{"formula": "CuCoSe2", "sg": "P-42m", "case": "element: Cu, hole: whole", "xc": "r2SCAN, with a whole hole", "σ_abs at the first Cu K-edge XAS peak (FCH) [Mb]": 0.032}